First-principles data

Task: estimate the r2SCAN result for Pd3Mn (I4/mmm, tetragonal).
Answer: field gradient Vzz (Mn) -0.08 ×10²¹ V/m², field gradient's asymmetry (Mn) 0.00, quadrupole coupling size (Mn) 0.675 MHz and highest NQR line (Mn) 0.203 MHz

Q: What does r2SCAN+rVV10 give for Rb3Sc3TiSe8 (R-3m)?
A: The nearest neighbours (Ti–Se) is 2.61 Å, the nearest neighbours (Sc–Se) is 2.70 Å and the nearest neighbours (Rb–Se) is 3.36 Å.

Q: What does r2SCAN give for ZnIrCoNb (F-43m, cubic)?
A: The unscreened plasma energy of free electrons is 2.68 eV, the lowest plasmon is 15.77 eV, the sunlight absorbed by an opaque piece is 48 %, the daylight through a 10 nm film is 17 % and the mean interband ε2 from 800 to 2500 nm is 25.

Q: What does r2SCAN give for Mg3Ni2Zn (Fd-3m)?
A: The nearest neighbours (Ni–Zn) is 2.45 Å and the nearest neighbours (Mg–Ni) is 2.76 Å.

Task: estimate the r2SCAN result for Ti2NiPdSn2 (Pm).
Answer: gap slope with pressure 1.4 meV/GPa, theoretical gap slope with log volume -0.19 eV, theoretical least direct gap slope with log volume -0.35 eV and hydrostatic bulk modulus 134 GPa

Q: What does r2SCAN give for Sr6AgIn5 (Cmmm) (remark: metallic, and in good metals electrons carry most of the heat)?
A: The bulk over shear modulus is 1.83, the longitudinal sound speed is 3.23 km/s, the transverse sound speed is 1.82 km/s, the mean sound speed is 2.02 km/s, the Debye temperature is 188 K and the minimum lattice thermal conductivity is 0.37 W/(m K).

Q: What does r2SCAN+rVV10 give for RbPaCl6 (R-3m)?
A: The hole mass (in the ab plane) is 1.3 m_e and the hole mass (along c) is 3.2 m_e.

Q: What does r2SCAN give for Mn2ScSiC (Cmcm, orthorhombic)?
A: The electrons per atom (filled shells, C 2p) is 3.3 and the band centre from the Fermi level (filled shells, C 2p) is -3.79 eV.

Task: estimate the r2SCAN result for NiCa3Si3 (C2/m, monoclinic).
Answer: shear modulus 29.4 GPa, Young's modulus 74.8 GPa, Poisson ratio 0.27, density 2.98 g/cm³, hydrostatic bulk modulus 48.9 GPa and universal anisotropy index 2.6

Task: estimate the r2SCAN result for RuMnNbTa (P4mm, tetragonal).
Answer: mean Bader basin volume (Ta) 13.9 Å³, mean Bader basin volume (Nb) 13.9 Å³, mean Bader basin volume (Mn) 13.7 Å³ and mean Bader basin volume (Ru) 18.3 Å³

Task: estimate the r2SCAN result for Ce(SeO3)2 (P21/c).
Answer: distance to the next conduction band 0.00 eV, hole mass 3.7 m_e, hole density of states mass 4.4 m_e, effective density of valence states at 300 K 2.3e+20 per cm³ and distance to the next valence band 0.00 eV

Task: estimate the r2SCAN result for Ca2Co2Ge2N (C2/m).
Answer: volume 16 Å³/atom

Q: What does r2SCAN give for Ta4FeS8 (P6_3/mmc, hexagonal)?
A: The electrons per atom (filled shells, Fe 3d) is 6.4, the band centre from the Fermi level (filled shells, Fe 3d) is -3.05 eV, the electrons per atom (filled shells, Ta 5d) is 3.9, the electrons per atom (filled shells, S 3p) is 4.5 and the band centre from the Fermi level (filled shells, S 3p) is -3.89 eV.

Task: estimate the r2SCAN result for CrEu6Si2S14 (P3, trigonal).
Answer: magnetic moment 1.7 μB/atom

Task: estimate the r2SCAN result for CuPd4Ta (C2/m, monoclinic).
Answer: states at the Fermi level per eV per atom of its element (Ta 5d) 0.82, states at the Fermi level per eV per atom of its element (Pd 4d) 0.21 and states at the Fermi level per eV per atom of its element (Cu 3d) 0.13

Q: What does r2SCAN+rVV10 give for Sr5RaSe6 (C2/m, monoclinic)?
A: The field gradient Vzz (Ra) is 1.50 ×10²¹ V/m² and the field gradient's asymmetry (Ra) is 0.61.

Task: estimate the r2SCAN+rVV10 result for ordered Sr3As0.5P1.5 (P2_1/c, monoclinic).
Answer: energy above hull 64 meV/atom, cohesive energy 3.77 eV/atom and density 3.43 g/cm³

Task: estimate the r2SCAN result for CuIrScSi2 (I-4m2, tetragonal).
Answer: nearest neighbours (Si–Si) 2.29 Å, nearest neighbours (Cu–Si) 2.37 Å, nearest neighbours (Ir–Si) 2.37 Å and nearest neighbours (Sc–Si) 2.98 Å

Q: What does r2SCAN give for Ca2ScRh4As3 (P-4m2)?
A: The states at the Fermi level is 0.44 per eV per atom.

Task: estimate the r2SCAN result for InHf2N (P6_3/mmc, hexagonal).
Answer: electrons per atom (filled shells, N 2p) 4.0 and band centre from the Fermi level (filled shells, N 2p) -5.99 eV

Q: What does r2SCAN+U give for VAc2CaO6 (P2_1/c, monoclinic)?
A: The energy above hull is 3 meV/atom, the density is 7.63 g/cm³ and the formation energy with spin-orbit coupling is -3.356 eV/atom.

Task: estimate the r2SCAN result for AuCu4Pd15 (P4/mmm, tetragonal).
Answer: plasma frequency 5.63 eV, rms Fermi velocity 3.91 ×10⁵ m/s, resistivity times mean free path 7.61 ×10⁻¹⁶ Ω m², lowest plasma frequency 5.43 eV, highest plasma frequency 5.72 eV and resistivity times mean free path along best axis 7.38 ×10⁻¹⁶ Ω m²

Q: What does r2SCAN give for Cu2Si (C2/m, monoclinic)?
A: The interband ε2 (3 eV) is 16 and the interband ε2 (5 eV) is 8.0.

Q: What does r2SCAN give for recoil-free γ-ray resonance absorption by antimony-121 in Tb3SbO7 (Cmcm, orthorhombic)?
A: The isomer shift against InSb (Sb) is 8.13 mm/s, the quadrupole coupling (Sb) is -6.05 mm/s, the field gradient Vzz (Sb) is 13.8 ×10²¹ V/m² and the field gradient's asymmetry (Sb) is 0.32.